{"compound": "Cu₅Si", "space_group": "P6̄2m, #189", "method": "r2SCAN meta-GGA", "remark": "−0.87 eV on another face", "difference in adsorption energy (H minus CH₃) at the r2SCAN level [eV]": -1.14}